Computed values

PBE0-1/3+SOC predicts that Ba2CaCl6 (P-62m) (remark: without LO-TO splitting) has a top optical phonon of 234 cm⁻¹. DFT-HSE06 gives RhCu2Ga (P4/mmm) (remark: doubtful: differences from other cells or methods may come from unequal k-meshes, smearings or other settings; without LO-TO splitting) a top optical phonon of 238 cm⁻¹. rVV10 predicts that Sb2Se2Te (R-3m) (-1% [11-20] uniaxial strain) (remark: without LO-TO splitting) has a top optical phonon of 180 cm⁻¹. DFT-PBEsol predicts that GaB2P3 (Imm2) (remark: without LO-TO splitting) has a top optical phonon of 742 cm⁻¹. DFT-HSE06 predicts that BaAgBr6 (R-3m) (remark: without LO-TO splitting) has a top optical phonon of 176 cm⁻¹. MACE-MPA-0 (machine-learned potential) predicts that barium hafnium sulfide (R-3c) (remark: without LO-TO splitting) has a top optical phonon of 412 cm⁻¹. MACE-MPA-0 (machine-learned potential) gives Pb7Se6Te (R3m) (remark: without LO-TO splitting) a top optical phonon of 153 cm⁻¹. DFT-r2SCAN gives Nb2WCN2 (Amm2) ([010], [001] shear strain component = +1.5%) (remark: without LO-TO splitting) a top optical phonon of 635 cm⁻¹.